DFT results

Within HSE06 on r2SCAN geometries, Bi substituting for P at the P core of a 30° Shockley partial in InP in F-43m (Burgers vector 1/6⟨112⟩, line along ⟨110⟩, glide plane (111), core structure: glide set, with its core atoms paired along the line, one defect per 16.7 Å of line) (remark: the same calculation in r2SCAN missed its lab check in Si) is found to have a binding energy to the dislocation (positive if they attract, charge 0) of 0.36 eV.
Within r2SCAN meta-GGA, F interstitial at the C-core 30° Shockley partial dislocation in SiC in F-43m (Burgers vector 1/6⟨112⟩, line along ⟨110⟩, glide plane (111), core structure: glide set, with its core atoms paired along the line, one defect per 12.3 Å of line) (remark: this method missed its lab check in Si) is found to have a binding energy to the dislocation (positive if they attract, Fermi level at mid-gap, charge -1 at the core and +1 in the bulk) of 4.35 eV, a binding energy to the dislocation (positive if they attract, charge +1) of 3.63 eV and a binding energy to the dislocation (positive if they attract, charge -1) of 4.05 eV.
Substitutional Fe on the Ga site at a perfect screw dislocation in GaAs in F-43m (Burgers vector 1/2⟨110⟩, line along ⟨110⟩, core structure: glide set, reconstructed with a double period, one defect per 16.0 Å of line) was studied in HSE06 on r2SCAN geometries (remark: the same calculation in r2SCAN missed its lab check in Si), where its binding energy to the dislocation (positive if they attract, Fermi level 0.17 eV above the valence band) equals 0.79 eV and its binding energy to the dislocation (positive if they attract, Fermi level 1.16 eV above the valence band) equals 0.49 eV.
Within r2SCAN meta-GGA, O substituting for Si at the Lomer dislocation in Si in Fd-3m (Burgers vector 1/2⟨110⟩, line along ⟨110⟩, glide plane (001), core structure: 5/7 ring, one defect per 15.4 Å of line) (remark: this method missed its lab check; the crystal between the cell's cores is strongly sheared) is found to have a binding energy to the dislocation (positive if they attract, charge 0) of 1.61 eV.